Simulation summary

Formula; Case; Method; Remark; max. Xe depth relative to the highest host atom (positive below, negative above) [angstrom]; Largest energy transferred to a single slab atom [eV]
Mo(110), with half a layer of O in threefold hollows (2×1); one impact of a neutral 25 eV Xe atom, incident along the normal, on a line that passes 0.97 Å from Mo 0.1 Å below the top and 1.70 Å from Mo at the top, slab at 0 K; RPBE molecular dynamics; "not checked against measurements; one trajectory, not a mean"; -1.00; 9.48